First-principles data

With PBE0-D3(BJ)//ωB97X-D3(BJ), we obtain for the gas-phase reaction HfCp2Cl2 + SiH3OSiOSiH3 → Hf(SiCl(OSiH3)2)Cp2Cl (second reactant: a molecular model of a twofold Si, which is a silylene; surface modeled: silica) (remark: not checked against measurements) a H(TS) − H(separated reactants) at 298 K on the singlet (S = 0) surface of -30.1 kJ mol⁻¹. Calculations on a tin atom occupying an aluminum lattice site in α-AlF3 [R-3c] with r2SCAN with HSE06 band edges (remark: the host's gap may be too narrow; this method missed its lab check) yield a donor level (0/+) above Ev of 6.46 eV, a donor level (0/+) below Ec of 4.05 eV, an acceptor level (-/0) above Ev of 6.80 eV and an acceptor level (-/0) below Ec of 3.72 eV. With B3LYP-D4/C-PCM, we obtain for the second intermediate in the aqueous cleavage of the Ge-O bond of Ge(OH)F2-OGe(OH)3 (a cluster model of GeO2) by HF with H3O⁺ (3 further explicit waters, etchant at 1 mol/L, its parts already together, associative path; at this point: adduct) a length of the Ge–O bond to the leaving group of 1.897 Å. With DFT-HSE06, we obtain for a hydrogen interstitial paired with a fluorine atom occupying an oxygen lattice site in low quartz (SiO2) (lowest-energy configuration for each charge state) (remark: the pair may not be bound; not checked against measurements) a CTL (+2/0) referenced to the valence band edge, cell volume changed hydrostatically by -1.5% of 2.935 eV, a CTL (+2/0) referenced to the valence band edge, cell volume changed hydrostatically by +1.5% of 2.825 eV, an ε(+2/0) − E_VBM at -2% biaxial (001) strain of 3.022 eV, an ε(+2/0) − E_VBM at +2% biaxial (001) strain of 2.735 eV, a Fermi level above EV at which the stable charge state changes between +2 and 0, for the lowest-energy defect orientation at -1% strain under uniaxial stress along [100] of 2.918 eV and a Fermi level above EV at which the stable charge state changes between +2 and 0, for the lowest-energy defect orientation at +1% strain under uniaxial stress along [100] of 2.841 eV. With DFT-PBEsol, we obtain for aluminum- and yttrium-doped Pca2_1 Hf0.5Zr0.5O2 with the two dopants on 6.25% and 6.25% of the cation sites respectively and 3.12% of the O sites vacant for charge compensation (zero pressure, one Hf14Zr14Al2Y2O62 SQS) (remark: not checked against measurements) an a-axis lattice constant of 5.225 Å, a b-axis lattice parameter of 5.043 Å and a unit-cell dimension along the c axis of 5.056 Å. With RPBE//r2SCAN+rVV10, we obtain for the reaction EtSH → SEt* + H* (by S-H scission; EtSH = ethanethiol) on clean Cu(111) surface (slab cell with a surface area of 0.88 nm²) (remark: r2SCAN+rVV10 missed its lab check on barriers) an activation barrier relative to the adsorbed state of 0.58 eV and a TS energy relative to separated reactants of 0.65 eV. With DFT-r2SCAN, we obtain for an O atom (bonded to 1 In, 1 Ga and 2 Zn; 3.09 Å from the defect) at interstitial H (charge -1; as a hydroxyl; nearest metals Ga at 2.3 Å, Ga at 2.3 Å, Zn at 2.4 Å, Zn at 2.5 Å and In at 3.2 Å) in amorphous InGaZnO4 generated with a cooling rate of 270 K/ps (remark: not checked against measurements; a learned potential made the glass; metals trap two of the electrons, and in HSE06 such forms are almost never as stable as charge +1; includes a lasting rearrangement of the glass; without the cell's charged background, about 0.2 eV higher per unit of positive charge; with the core hole its sign may differ) an initial-state O 1s core-level binding energy shift relative to the O average in the defect-free film of 0.18 eV and an initial-state O 1s core-level shift (CLS) from the same atom's binding energy in the pristine structure of -0.68 eV. Calculations on gaseous LuOF (name: fluorooxolutetium) with binary-encounter-Bethe (BEB) theory on Hartree-Fock orbitals with an ωB97M-V threshold (remark: not checked against measurements; Hartree-Fock's electronic state may differ from DFT's) yield a total EI cross section (10 eV) of 0.245 Å², a total EI cross section (12 eV) of 0.818 Å², a total EI cross section (15 eV) of 1.63 Å², a total EI cross section (20 eV) of 3.02 Å², a total EI cross section (30 eV) of 4.88 Å² and a total EI cross section (50 eV) of 6.69 Å². Calculations on an interstitial O2 molecule in 3:1:1 amorphous In-Ga-Zn oxide (ratio In:Ga:Zn) (at a void-edge site hosting molecular O2 (S = 1) at q = 0, neither O coordinated to a metal, EF = EC, O2 gas reference) with DD-PBE0 (remark: a learned potential made the glass; not checked against measurements, and a related check on crystals missed; without dispersion; one site in one model) yield a formation energy in charge state -2 of -0.16 eV. Calculations on the reaction TiCpCl3* → TiCl3* + (Cp)* on Si-terminated TiSi(210) (axes b < c < a) with harmonic transition-state theory on optB88-vdW//rev-vdW-DF2 (remark: the same calculation in rev-vdW-DF2 missed its lab check on barriers; DFT didn't follow the whole path) yield a decadic logarithm of the forward rate coefficient in s⁻¹ at 200 °C of 5.1, a decadic logarithm of the forward rate coefficient in s⁻¹ at 300 °C of 6.5, a decadic logarithm of the forward rate coefficient in s⁻¹ at 400 °C of 7.5, a log10 of the reverse rate constant in s⁻¹ at 300 °C, per site at unit coverages of 3.8 and a log10 of the reaction probability per gas-surface collision at 300 °C of 0.0. Calculations on fluorine interstitial defect in amorphous In-Ga-Zn oxide of metal composition In:Ga:Zn = 10:1:1 (charge state -1, fluoride ion, F–In bond lengths 2.19, 2.28 and 2.32 Å) with DFT-r2SCAN (remark: a learned potential made the glass) yield an ω_max of the defect (harmonic, host fixed) of 360 1/cm and a Bader partial charge on that fluorine of -0.81 e. Calculations on the aqueous oxidation of the Si-H bond of Si-H at a corner of a ten-atom cage cut from silicon and capped with H, as on a (111) face (a cluster model of silicon) by H2O2 (stepwise oxidative pathway, 1 M etchant, 3 added explicit waters) with r2SCAN-D4/SMD//B3LYP-D4 (remark: this method missed its lab check; the change with temperature is unreliable) yield a log10 of the Eyring rate constant per bond (s⁻¹) at 80 °C and 1 M etchant of -3.9.